a-InGaZnO4 obtained at a quenching rate of 3 K ps⁻¹, Ga atom (with a share of the trapped electrons; neighbours O at 1.86, 1.89 and 2.14 Å; nearest metal Zn at 2.49 Å; 1.63 Å from the defect) at an O vacancy (charge 0; the missing O was bonded to 1 In, 1 Ga and 2 Zn; nearest metals Ga at 1.6 Å, Zn at 1.9 Å, Zn at 2.5 Å, In at 2.5 Å and Ga at 3.5 Å) | r2SCAN meta-GGA (remark: not checked against measurements; a learned potential made the glass; with the core hole its sign may differ) | initial-state Ga 1s binding-energy shift (relative to its element's mean in the defect-free film) -0.28 eV | initial-state Ga 1s binding-energy shift (relative to the same atom without the defect) -0.16 eV
amorphous In-Ga-Zn oxide (In:Ga:Zn = 3:1:1), Ga atom (with a share of the trapped electrons; neighbours O at 1.86, 1.93 and 1.95 Å; nearest metal In at 2.69 Å; 2.95 Å from the defect) at interstitial H (charge -1; as a hydroxyl; nearest metals In at 2.4 Å, In at 2.5 Å, In at 2.9 Å, Ga at 2.9 Å and Ga at 3.3 Å) | LAK ΔSCF on r2SCAN geometries (remark: not checked against measurements; a learned potential made the glass; metals trap two of the electrons, and in HSE06 such forms are almost never as stable as charge +1; without the cell's charged background, about 0.2 eV higher per unit of positive charge) | core-level Ga 2p binding-energy shift (relative to its element's mean in the defect-free film) -0.28 eV
Al(acac)Cl* → AlCl* + acac* on the Al/Co-terminated CoAl(110) surface, acac: acetylacetonate | rev-vdW-DF2 (remark: DFT didn't follow the whole path) | Al-O distance in the transition state (breaking bond) 3.02 Å | magnitude of the transition state's imaginary frequency (rigid slab) 16 cm-1 | net Bader charge on the adsorbate in the transition state -1.05 e | zero-point correction to the forward barrier -0.03 eV
wurtzite AlN doped with Sc (16.7% of all cation sites), with the dopants restricted to alternating c-planes, stress-free, Al40Sc8N48 cell, uniform polarization reversal through the layered hexagonal structure | r2SCAN meta-GGA (remark: the same calculation in r2SCAN+rVV10 missed its lab check; real films switch at far lower fields) | intrinsic coercive field from the path's steepest slope (forward) 24.3 MV/cm | intrinsic coercive field from the path's steepest slope (backward) 24.1 MV/cm
In-Ga-O in the amorphous phase (In:Ga at. ratio 3:1), In atom (with a share of the trapped electrons; neighbours O at 2.11, 2.12 and 2.13 Å; nearest metal Ga at 2.59 Å; 3.33 Å from the defect) at interstitial H (charge -1; as a hydroxyl; nearest metals Ga at 2.5 Å, In at 2.6 Å, In at 2.9 Å, Ga at 3.0 Å and In at 3.1 Å) | r2SCAN ΔSCF (remark: not checked against measurements; a learned potential made the glass; metals trap two of the electrons, and in HSE06 such forms are almost never as stable as charge +1; without the cell's charged background, about 0.2 eV higher per unit of positive charge) | core-level In 3d binding-energy shift (relative to its element's mean in the defect-free film) -0.29 eV
surface reaction HCl(ads) → Cl(ads) + H(ads) on hexagonal MoSi2(10-11) with Si termination | harmonic transition-state theory on optB88-vdW//rev-vdW-DF2 (remark: the same calculation in rev-vdW-DF2 missed its lab check on barriers) | log10 of the forward rate constant in s⁻¹ (200 °C) 9.7 | log10 of the forward rate constant in s⁻¹ (300 °C) 10.0 | log10 of the forward rate constant in s⁻¹ (400 °C) 10.2 | log10 of the backward rate constant in s⁻¹ (300 °C, per site at unit coverages) -1.4 | log10 of the reaction probability per collision from the gas (300 °C) -1.6
C substitutional at the Sn site of freestanding single-layer 1T-SnS2 | rev-vdW-DF2 (remark: such values missed their lab check) | transition level above valence band (+2/0) 0.28 eV | transition level below conduction band (+2/0) 1.20 eV | transition level relative to the vacuum level (+2/0) -6.66 eV
Si(OH)(OtBu)3 adsorbed on α-cristobalite SiO2(101) with 4.9 single silanols per nm², coverage 0.61 per nm², intact | ωB97M-V//r2SCAN+rVV10 (remark: the same calculation in r2SCAN+rVV10 missed its lab check) | adsorption energy (negative if bound) -1.55 eV
gas-phase reaction Al(CH2CHCH2)I2 → AlHI2 + CH2CCH2 | RPBE//PBE0-D3(BJ) (remark: not checked against measurements) | reaction enthalpy at 298 K 128.4 kJ/mol
reaction Mo(PhEt)2* → Mo(cyclo[C(CHCH3)CHCHCHCHCH])(PhEt)* + H* on Mo(110) precovered with 9.1 NH per nm², 1.75 nm² cell, PhEt: ethylbenzene | optB88-vdW//rev-vdW-DF2 (remark: the same calculation in rev-vdW-DF2 missed its lab check on clean surfaces' barriers; the layer rearranges into a higher form than its reference, and a lower one may exist; any barrier to entering the layer is left out) | energy of the transition state relative to the gas-phase reactant -0.24 eV
hydroxyl-covered (0001) face of alpha-Al2O3 bearing 15.3 bridged OH groups per square nanometre, Cl atom (in Cl3Zr; bonded to Zr; accepting an H bond from O; Cl-Zr 2.42 Å; one of 2 alike) of the adsorbed product of the step O-H* + ZrCl4 → O-ZrCl3* + HCl, coverage 0.73 per nm² | r2SCAN ΔSCF on r2SCAN+rVV10 geometries (remark: its lab check passed, but had no case like this; the product may have lower forms) | core-level Cl 2p3/2 binding energy (from the vacuum level of the adsorbate-free surface, calibrated to one measured line) 202.80 eV
A-type La2O3, point defect Zn_i, in the lowest form on its migration path | r2SCAN meta-GGA (remark: not checked against measurements) | lowest principal value of the elastic dipole (positive if it expands the crystal) (charge 0) 7.0 eV | middle principal value of the elastic dipole (positive if it expands the crystal) (charge 0) 11.1 eV | highest principal value of the elastic dipole (positive if it expands the crystal) (charge 0) 12.7 eV
TaN in P-6m2, Ag migration by the vacancy mechanism, on N's site, paired with a vacancy of N | r2SCAN meta-GGA (remark: not checked against measurements; may not be converged with the cell's size; the host rearranges differently round the pair and the lone vacancy) | solute-vacancy binding energy (positive if they attract) 1.13 eV
wurtzite ZnO in P63mc, Ni migration by the vacancy mechanism, path: the lowest for long-range travel within one plane, on Zn's site, paired with a vacancy of Zn, charge -2 | HSE06 hybrid DFT (remark: a rival form or path lies close; not checked against measurements) | migration volume (positive if pressure raises the barrier) -5.7 Å³
vanadium on W's site beside O on Se's site in free-standing monolayer 2H-WSe2 | r2SCAN+rVV10+SOC (remark: such values missed their lab check) | transition level above valence band (0/-1) 0.38 eV | transition level below conduction band (0/-1) 1.03 eV | transition level relative to the vacuum level (0/-1) -4.71 eV
CHC(C)NCHC* dissociation into CCHNCC* and CH* on Ni(111) | r2SCAN+rVV10//rev-vdW-DF2 (remark: not checked against measurements) | reaction energy (each species adsorbed separately) -0.18 eV